The reaction RuO4 → RuO3* + O* at a full inhibitor layer of benzotriazole (bound by benzotriazole → C6H4N3* + ½ H2; 4.7 per nm²), less one molecule per cell, on clean (111) facet of Cu (in-plane cell area 1.48 nm², pressure of the gas 10 Pa) was studied in transition-state theory on rev-vdW-DF2//r²SCAN+rVV10 (remark: not checked against measurements; from a constrained structure, not a true saddle; its electronic state is in doubt; the adsorbed precursor is ionized, so this holds only at about one per cell; the inhibitors move aside, over an unknown barrier; the rate leaves out the wait in a deeper state, so may be far too fast; the top may be a constrained point on the way into the layer; with estimated vibrations), where its log10 of the net rate per site in s⁻¹, ignoring competing reactions (150 °C) equals 1.8, its log10 of the net rate per site in s⁻¹, ignoring competing reactions (250 °C) equals -0.6 and its log10 of the net rate per site in s⁻¹, ignoring competing reactions (350 °C) equals -2.5.
The reaction O-H* + WF6 → O-WF5* + HF on amorphous SiO2 with 4.1 OH per nm² (1.45 nm² cell) was studied in r²SCAN+rVV10 (remark: one patch of a glass that a learned potential made; the slab has a lower form), where its H-F distance at the transition state (a bond that the reaction forms) equals 1.39 Å, its W-O distance at the transition state (a bond that the reaction forms) equals 2.04 Å, its O-H distance at the transition state (a bond that the reaction breaks) equals 1.03 Å, its W-F distance at the transition state (a bond that the reaction breaks) equals 2.04 Å, its lower bound on the transition state's imaginary frequency equals 145 cm-1 and its zero-point correction to the transition-state energy (relative to the separated reactants) equals -0.02 eV.
Within DFT-r2SCAN, Sc-doped antipolar orthorhombic Pbca Hf₀.₅Zr₀.₅O₂ with 6.25% Sc on the cation sites and 1.56% charge-compensating O vacancies on the O sites (lattice-matched to the polar phase's (111) plane under +1% biaxial strain, own minimum-energy orientation, cation disorder from a single Hf₁₅Zr₁₅Sc₂O₆₃ SQS) (remark: not checked against measurements) is found to have an energy relative to the polar Pca21 film of -7.2 meV per formula unit.
Within r²SCAN+rVV10, propene adsorbed on hydroxylated α-Al2O3(0001), with 15.3 bridging OH per nm² (coverage 0.73 per nm², intact) is found to have a deformation energy of the surface of 0.01 eV, a deformation energy of the adsorbate of 0.00 eV, an interaction energy of the deformed adsorbate and surface of -0.41 eV and a nonlocal dispersion term of the adsorption energy of -0.20 eV.